crystal  space group  case  functional  result
(001)-oriented Si surface  #12  H-capped slab of thickness 12.5 Å  rVV10  E_vac − E_VBM 4.58 eV
K2HfH4F2  Amm2  -  DFT-PBEsol  direction-averaged optical dielectric constant 3.382; mean long-wavelength refractive index 1.839
MnCo3  #166  -  MEAM (force field)  lowest ω_opt(Γ) (< 0 if imaginary) 119.0 cm⁻¹
Ti4Rh5Al  P4/mmm  (110) surface, 8.2 Å film  DFT-HSE06  vacuum work function 4.36 eV
KCuS  #194  Ag(K), substitution level 1/8  DFT-PBEsol  substitution energy E_sub 2.35 eV
(11-20)-oriented Cr2MoVN4 surface  #187  4.1 Å thick layer  DFT-r2SCAN  D(E) averaged from about 0.2 eV below to about 0.2 eV above EF 0.479 states/eV per atom
HfAgZn14  #38  neutral V(Zn) (next to 12 Zn), 32 atoms/cell  HSE12  D(E) averaged from about 0.4 eV below to about 0.4 eV above EF 0.245 states/eV per atom
La2YLuO6  R3  -  DFT-HSE06  calculated largest gap near EF 5.446 eV; calculated occupied-unoccupied gap 5.446 eV